* Si5C (I-4m2), +1% uniaxial strain along [001]: GFN1-xTB (tight binding) electronic density of states near the Fermi level (within about 0.2 eV) 0.070 states/eV per atom, strain energy 0.639 meV atom⁻¹, uniaxial stress (+ tensile, − compressive) 1.130 GPa
* Hf3Zr2CN4 (Immm): vdW-DF-C09 electronic density of states near the Fermi level (within about 0.2 eV) 0.290 states/eV per atom
* WV2 (Fd-3m): DFT-r2SCAN electronic density of states near the Fermi level (within about 0.2 eV) 0.502 states/eV per atom, polycrystalline shear modulus in the Voigt-Reuss-Hill approximation 100.6 GPa, E_VRH 265.9 GPa, C11 390.8 GPa, C12 177.0 GPa, C44 96.63 GPa
* omega-Ta: DFT-PBE electronic density of states near the Fermi level (within about 0.2 eV) 1.037 states/eV per atom, mean carrier speed at the Fermi energy 4.595 10⁵ m/s, C11 294.0 GPa, C12 174.7 GPa, C13 88.01 GPa, C33 428.6 GPa